| Crystal | System | Method | Remark | Result |
|---|---|---|---|---|
| P substituting for one Ti atom at a depth of 1.0 Å in Si-terminated C54 TiSi2(111) | shortest axis a, longest axis c, phosphorus relaxes out of the lattice site | BEEF-vdW on rescaled rev-vdW-DF2 geometries | the same calculation in rev-vdW-DF2 missed its lab check on pure metals; the clean surface is partly reconstructed; metastable, as the impurity lies lower away from the site | substitution energy (P taken from gaseous PH3 minus 3/2 H2, Ti returned to solid Ti) 1.90 eV; segregation energy (from the like site 4.7 Å deep, negative if this site is favored) -1.98 eV |
| Ta in place of one Si atom 2.7 Å below the Si-terminated hexagonal MoSi2(10-11) surface | - | rev-vdW-DF2 | this method missed its lab check on pure metals | substitution energy (Ta taken from solid Ta, Si returned to solid Si) 1.25 eV; segregation energy (from the like site 4.5 Å deep, negative if this site is favored) -0.44 eV |
| substitutional H at the Si site 4.9 Å below the Ni/Si-terminated NiSi(111) surface | axes b < a < c, H sits at the side of the vacancy, whose formation is included | RPBE on rescaled rev-vdW-DF2 geometries | the same calculation in rev-vdW-DF2 missed its lab check on pure metals | substitution energy (H taken from gaseous ½ H2, Si returned to solid Si) 1.62 eV |
| H-substituted Al3Ta(110) (Al-terminated, one Al → H, site depth 5.3 Å) | H sits at the side of the vacancy, whose formation is included | BEEF-vdW on rescaled rev-vdW-DF2 geometries | the same calculation in rev-vdW-DF2 missed its lab check on pure metals | substitution energy (H taken from gaseous ½ H2, Al returned to solid Al) 2.55 eV |
| P_Cu defect 4.1 Å below the Cu(111) surface | - | rev-vdW-DF2 | this method missed its lab check on pure metals | substitution energy (P taken from gaseous PH3 minus 3/2 H2, Cu returned to solid Cu) -0.17 eV |
| Sn_Ru defect 2.1 Å below the Ru(0001) surface | - | BEEF-vdW on rescaled rev-vdW-DF2 geometries | the same calculation in rev-vdW-DF2 missed its lab check on pure metals | substitution energy (Sn taken from solid α-Sn, Ru returned to solid Ru) 0.70 eV; segregation energy (from the like site 4.2 Å deep, negative if this site is favored) -0.02 eV |
| S in place of one Ti atom 4.0 Å below the Al-terminated Al3Ti(110) surface | S relaxes off the site | BEEF-vdW on rescaled rev-vdW-DF2 geometries | the same calculation in rev-vdW-DF2 missed its lab check on pure metals | substitution energy (S taken from gaseous H2S minus H2, Ti returned to solid Ti) 1.70 eV |
| As_Mo defect 2.1 Å below the Mo(110) surface | - | BEEF-vdW on rescaled rev-vdW-DF2 geometries | the same calculation in rev-vdW-DF2 missed its lab check on pure metals | substitution energy (As taken from gaseous AsH3 minus 3/2 H2, Mo returned to solid Mo) -0.10 eV; segregation energy (from the like site 4.4 Å deep, negative if this site is favored) 0.18 eV |